Simulation summary

PET-OMat-S (machine-learned potential) run on CoIrLu2 [P4/mmm] finished: average volume per atom = 18.2 Å³ per atom
rev-vdW-DF2 run on Sn3TeS3Se2 [P3m1] finished: average volume per atom = 25.5 Å³ per atom
PET-MAD-S 1.6+D3(BJ) (machine-learned potential) run on CdHg4Se5 [I-4], -3% biaxial strain in the (001) plane finished: average volume per atom = 28.6 Å³ per atom
PET-MAD-S 1.6 (machine-learned potential) run on Hg5Se4Te [R3m] finished: average volume per atom = 30.9 Å³ per atom